Calculated properties

Q: What does HSE06 ΔSCF on r²SCAN+rVV10 geometries give for an In atom (bonded to 3 N, and to O of the surface) of intact adsorbed In(NMe2)3 on hydroxylated alpha-phase Al2O3 (0001) with 15.3 × 10¹⁴ bridging OH groups per cm² (adsorbed at a surface density of 0.73 × 10¹⁴ per cm²) (remark: its lab check passed, but had no case like this; its calibration, in a metal, may not carry over)?
A: The In 3d5/2 BE (vs. E_vac of the adsorbate-free surface, one-point calibration to experiment) is 449.16 eV.

Q: What does rev-vdW-DF2 on r²SCAN+rVV10 geometries give for the reaction Si-O + NH3 → Si-NH2 + H-O of one molecule with one Si-O bond in densified form of amorphous SiO2 (one site chosen for a low-lying TS, d(Si–O) = 1.65 Å, ∠Si–O–Si = 123°, 4 O on the attacked Si, 2 Si on the leaving O) (remark: the same calculation in r2SCAN+rVV10 missed its lab check on reaction energies; the glass is a bond-switching model)?
A: The net reaction energy E_rxn (reference: molecule in vacuum and empty glass matrix, negative values favorable) is 0.02 eV.

Task: estimate the HSE06 result for an indium–oxygen divacancy in bixbyite In2O3 (In site with 6 O ligands, mean bond length 2.19 Å, net spin moment 2 μB when the charge is +3 and 1 μB when it is +2) (remark: the same atoms are lower as another defect).
Answer: mass-weighted lattice relaxation ΔQ between the +3 and +2 charge states 2.90 amu^½ Å and largest single-atom relaxation between charge states +3 and +2 0.16 Å

Q: What does harmonic transition-state theory on r²SCAN+rVV10//rev-vdW-DF2 give for the reaction Ir(PF3)* → Ir* + PF3* on Si-terminated IrSi(011) (axes b < a < c) precovered with 10.2 P per nm² (cell cross-section 1.57 nm^2) (remark: the same calculation in rev-vdW-DF2 missed its lab check on clean surfaces' barriers; the surface itself rearranges; the layer rearranges into a higher form than its reference, and a lower one may exist; an adsorbed state may be short-lived)?
A: The log10 of the reverse rate constant in s⁻¹ at 300 °C, per site at unit coverages is 9.5.

Q: What does rev-vdW-DF2 give for the reaction cod* → cyclo[CH2CH2CHCHCH2CHCHCH]* + H* on Ir(100) (cod: 1,5-cyclooctadiene) (remark: not checked against measurements)?
A: The surface reaction energy ΔE, each adsorbate in its own cell is -0.71 eV.

Q: What does r²SCAN give for an O atom (bonded to 2 In and 2 Ga at 1.85 to 2.62 Å) in non-crystalline In-Ga oxide of metal composition In:Ga = 1:2 (pristine, quenched model 3) (remark: such values missed their lab check; a learned potential made the glass)?
A: The ¹⁷O C_Q is 4.61 MHz and the electric field gradient asymmetry parameter is 0.52.

Q: What does r²SCAN give for an O atom (bonded to 4 Zn; 3.09 Å from the defect) at interstitial H (charge -1; as H on metal; nearest metals Zn at 1.6 Å, Ga at 2.6 Å, Zn at 2.7 Å, Zn at 3.0 Å and Ga at 3.0 Å) in non-crystalline Ga-Zn oxide of metal composition Ga:Zn = 1:5 (remark: not checked against measurements; a learned potential made the glass; usually not the lowest form at this charge; includes a lasting rearrangement of the glass; without the cell's charged background, about 0.2 eV higher per unit of positive charge; with the core hole its sign may differ)?
A: The initial-state ΔBE(O 1s) vs. the O mean in the defect-free film is -0.04 eV and the change in the atom's initial-state O 1s binding energy on introducing the defect is -0.22 eV.

Q: What does PBE0-D3(BJ)//ωB97X-D3(BJ) give for the gas-phase dissociative electron attachment e⁻ + WCl5(NMe3) → WCl4(NMe3) + Cl⁻ (remark: not checked against measurements)?
A: The thermochemical threshold at 0 K is -0.99 eV.

Q: What does r²SCAN+rVV10 give for a t-ZrO2 (101) slab in vacuum (P42/nmc, 6 cation layers) (indexed on a 3.6 × 3.6 × 5.2 Å cell, bare, doped with 1 Al for Zr and 1 F for O per 45 Å² cell, dopants in the middle layers) (remark: not checked against measurements)?
A: The shortest Al–F distance is 1.89 Å and the average change in bond vectors far from the dopants is 0.10 Å.

Q: What does rev-vdW-DF2 give for an ordered monolayer of the alcohol C8H18O (R-OH → RO* + H*, R = octyl, H* on a surface anion) on uncoated RuO2(110) substrate (5.1 molecules/nm², 2 per cell) (remark: not checked against measurements; r2SCAN+rVV10's magnetism here may be an artefact)?
A: The bare-surface work function Φ0 is 5.70 eV.

Q: What does r²SCAN+rVV10 give for the etch step PF3(g) → F (on 1 Si) + PF2 (on 1 N and 1 Si) (PF3 breaking its P-F bond) on bare β-Si3N4(0001) (1.50 nm² cell) (remark: the saddle covers only a later part of the step; the surface is metastable, as it has a lower form; so low a frequency is only rough)?
A: The transition-state imaginary frequency ν‡ (lower limit) is 104 cm-1.

Task: estimate the collision-limit rate theory on ωB97M-V//ωB97X-D3(BJ) result for the homogeneous gas reaction SiH3N(CH3)2 + Br → SiH2N(CH3)2 + HBr (abstraction by Br) (remark: no saddle was found, and the real rate may be far lower).
Answer: upper bound on log10(k∞/cm³ molecule⁻¹ s⁻¹) at 100 °C -10.5, upper bound on log10(k∞/cm³ molecule⁻¹ s⁻¹) at 200 °C -10.0, upper bound on log10(k∞/cm³ molecule⁻¹ s⁻¹) at 300 °C -9.8 and upper bound on log10(k∞/cm³ molecule⁻¹ s⁻¹) at 400 °C -9.6

Q: What does rev-vdW-DF2//r²SCAN+rVV10 give for the reaction O-H* + Sn(NEtMe)4 → O-Sn(NEtMe)3* + HNEtMe (first ligand exchange) on hydroxylated rutile SnO2(110), with 4.7 terminal OH and 4.7 bridging OH per nm² (1.29 nm² cell) (remark: not checked against measurements; sensitive to the slab's thickness)?
A: The reaction energy at the most stable site found, from separated reactants to separated products is -1.05 eV.

Q: What does HSE06 give for silicon on the aluminum site in Ga7AlAs8 (gallium aluminum arsenide) (space group F-43m) (ordered alloy, elemental reference states for all atomic chemical potentials) (remark: not checked against measurements)?
A: The E_form (EF at midgap) is 1.26 eV, the q minimizing the formation energy E_f(q) at EF = Eg/2 above the VBM is 1 e and the formation energy at the VBM for charge state +1 is 0.52 eV.

Q: What does HSE06 give for defect complex of an oxygen vacancy and an added sulfur atom near the a-HfO2/a-InGaZnO4 heterointerface (z = 0.0 Å into amorphous HfO2, with z = 0 at interface 1) (remark: one site in one model; a metastable level; includes a wider rearrangement of the stack; this method missed its lab check)?
A: The defect level (+3/+2) above EV of a-InGaZnO4 is 1.48 eV.

Task: estimate the PBEsol on r²SCAN geometries result for interstitially incorporated Ga in amorphous Y2O3 (ground-state site in each structural model, averaged over models) (remark: not checked against measurements; a learned potential made the glass).
Answer: ε(+/0) − Ev 3.27 eV

Task: estimate the HSE06 result for nitrogen on the oxygen site neighboring an oxygen vacancy in zircon (ZrSiO4) (charge 0, spin 1/2, about Cs symmetry, nucleus: Zr with 1 N at 2.11 Å and 7 O at 2.14 to 2.34 Å, 3.55 Å from the atom with the most spin) (remark: this charge is never the stable one).
Answer: ⁹¹Zr quadrupole coupling constant CQ -31.7 MHz, asymmetry parameter η 0.40, Voronoi atomic spin population ρ 0.025 electrons, s contribution to the site's PAW-sphere spin magnetisation 0.008 electrons, net p-electron spin within the atom's projector augmented-wave sphere 0.002 electrons and d contribution to the site's PAW-sphere spin magnetisation 0.018 electrons

Task: estimate the r²SCAN result for an In atom (bonded to 6 O; 3.02 Å from the defect) at an O vacancy (charge 0; the missing O was bonded to 1 In and 2 Ga; nearest metals Ga at 1.5 Å, In at 2.1 Å, Ga at 2.1 Å, In at 3.0 Å and In at 3.5 Å) in amorphous In-Ga oxide (In:Ga = 2:1) (remark: such values missed their lab check, which had only other elements; a learned potential made the glass).
Answer: ¹¹⁵In quadrupole coupling C_Q (eQV_zz/h) -219 MHz and electric field gradient asymmetry parameter 0.39

Task: estimate the r²SCAN+rVV10 result for perovskite BaZrO3 with 1 Y for Zr and 1 Nb for Zr in 8 formula units (lowest arrangement found, stress-free, space group P4/m) (remark: not checked against measurements).
Answer: CN_eff(Zr) 6, maximum displacement of zirconium atoms from their ideal sites 0.00 Å, mean distance between niobium and its coordinating neighbours 2.002 Å, shortest bond distance involving niobium 1.952 Å, CN_eff(Nb) 5.9 and maximum displacement of niobium atoms from their ideal sites 0.00 Å

Q: What does harmonic transition-state theory on r²SCAN+rVV10//rev-vdW-DF2 give for the surface reaction Ru(CO)4_ads → Ru(CO)3_ads + CO_ads on Ru(0001) with an O precoverage of 7.9 × 10¹⁴ atoms/cm² (cell cross-section 1.02 nm^2) (remark: the same calculation in rev-vdW-DF2 missed its lab check on clean surfaces' barriers; a ligand is bound by another atom than usual)?
A: The decadic logarithm of the forward rate coefficient in s⁻¹ at 200 °C is 10.5, the decadic logarithm of the forward rate coefficient in s⁻¹ at 300 °C is 10.9 and the decadic logarithm of the forward rate coefficient in s⁻¹ at 400 °C is 11.2.

Q: What does ωB97M-V//ωB97X-D3(BJ) give for the gas-phase reaction SiHI2N(CH3)2 + HI → SiI3N(CH3)2 + H2?
A: The 298 K reaction enthalpy is -59.6 kJ/mol, the reaction Gibbs energy ΔrG at 100 °C and 1 bar is -45.5 kJ/mol, the reaction Gibbs energy ΔrG at 200 °C and 1 bar is -41.6 kJ/mol, the reaction Gibbs energy ΔrG at 300 °C and 1 bar is -37.8 kJ/mol and the reaction Gibbs energy ΔrG at 400 °C and 1 bar is -34.2 kJ/mol.

Q: What does r²SCAN + transition-state theory give for interstitial O in amorphous In-Ga-Zn oxide (In:Ga:Zn = 1:2:1) (mean over sites) (remark: a learned potential made the glass; not checked against measurements; it may sooner change its charge at some sites; a lower hop is often missed)?
A: The log₁₀(k/s⁻¹) for the lowest-barrier hop of the excess oxide ion, q = -2, 100 °C is 2.0, the log₁₀(k/s⁻¹) for the lowest-barrier hop of the excess oxide ion, q = -2, 250 °C is 5.2 and the log₁₀(k/s⁻¹) for the lowest-barrier hop of the excess oxide ion, q = -2, 400 °C is 7.0.

Task: estimate the r²SCAN+rVV10 result for CH4 adsorbed on fluorinated MgO(111) with 13.1 bridging F per nm² (molecular adsorbate, areal density 1.09 nm⁻²) (remark: not checked against measurements).
Answer: energy of adsorption, negative when adsorption is favorable -0.10 eV

Task: estimate the r²SCAN result for a Zn atom (with a share of the trapped electrons; neighbours O at 1.85 and 2.10 Å; nearest metal Zn at 2.42 Å; 3.02 Å from the defect) at interstitial H (charge -1; as a hydroxyl; nearest metals Zn at 2.4 Å, Zn at 2.4 Å, In at 2.6 Å, Zn at 2.7 Å and In at 2.9 Å) in amorphous In-Zn oxide (In:Zn = 1:5) (remark: such values missed their lab check; a learned potential made the glass; it may ionize in a larger cell; metals trap two of the electrons, and in HSE06 such forms are almost never as stable as charge +1; the sign means little, as η is near 1).
Answer: ⁶⁷Zn C_Q -41.7 MHz and electric field gradient asymmetry parameter 0.98